Formula & Space group & Case & Method & Remark & Result \\
\hline
4H-carborundum & P6$_3$mc, #186 & zinc-on-silicon substitution (ZnSi), 4H crystal, h site of the Si sublattice, uncharged defects, spin 2S = 2, n$_{def}$ = 1×10²⁰ cm⁻³ & PBEsol (partly with r2SCAN force constants) + T-matrix and Boltzmann transport & the same calculation in r2SCAN missed its lab check; leaves out scattering by the defect's spin or reorientation; rough, as its electronic state depends on the k-points; sensitive to a small gap between the defect's levels & defect contribution to the mean phonon scattering rate at 2 THz 0.63 ns⁻¹; defect contribution to the mean phonon scattering rate at 3 THz 4.9 ns⁻¹; defect contribution to the mean phonon scattering rate at 4 THz 61 ns⁻¹; defect contribution to the mean phonon scattering rate at 6 THz 130 ns⁻¹; defect contribution to the mean phonon scattering rate at 8 THz 97 ns⁻¹; defect contribution to the mean phonon scattering rate at 12 THz 140 ns⁻¹ \\
wurtzite aluminium nitride & - & phosphorus-on-aluminum substitution (PAl), +2 charge state, 1 × 10²⁰ defects per cm³, excluding phonon scattering by free carriers & PBEsol (partly with r2SCAN force constants) + T-matrix and Boltzmann transport & the same calculation in r2SCAN missed its lab check on dopants that give free carriers; the defect's scattering is probably a little low & defect contribution to the mean phonon scattering rate at 2 THz 0.067 ns⁻¹; defect contribution to the mean phonon scattering rate at 3 THz 0.45 ns⁻¹; defect contribution to the mean phonon scattering rate at 4 THz 1.8 ns⁻¹; defect contribution to the mean phonon scattering rate at 6 THz 15 ns⁻¹; defect contribution to the mean phonon scattering rate at 8 THz 56 ns⁻¹; defect contribution to the mean phonon scattering rate at 12 THz 59 ns⁻¹ \\
beta-Ga2O3 & C2/m & Co on Ga's site, octahedral Ga site, neutral, 1e20 defects/cm³ & PBEsol (partly with r2SCAN force constants) + T-matrix and Boltzmann transport & the same calculation in r2SCAN missed its lab check & defect contribution to the mean phonon scattering rate at 1.5 THz 0.44 ns⁻¹; defect contribution to the mean phonon scattering rate at 2 THz 1.7 ns⁻¹; defect contribution to the mean phonon scattering rate at 3 THz 5.9 ns⁻¹; defect contribution to the mean phonon scattering rate at 4 THz 25 ns⁻¹; defect contribution to the mean phonon scattering rate at 6 THz 58 ns⁻¹ \\
zinc-blende GeSi & - & nitrogen-on-germanium substitution (NGe), ordered structure, neutral defect with 1 unpaired electron, N relaxed off-site, defect concentration 1×10²⁰ cm⁻³ & PBEsol (partly with r2SCAN force constants) + T-matrix and Boltzmann transport & the same calculation in r2SCAN missed its lab check; leaves out scattering by the defect's spin or reorientation; from a small supercell, whose images affect the defect strongly; the real, disordered material conducts heat much less well & defect contribution to the mean phonon scattering rate at 0.5 THz 0.055 ns⁻¹; defect contribution to the mean phonon scattering rate at 1 THz 1.0 ns⁻¹; defect contribution to the mean phonon scattering rate at 1.5 THz 7.2 ns⁻¹; defect contribution to the mean phonon scattering rate at 2 THz 54 ns⁻¹; defect contribution to the mean phonon scattering rate at 3 THz 95 ns⁻¹; defect contribution to the mean phonon scattering rate at 4 THz 97 ns⁻¹ \\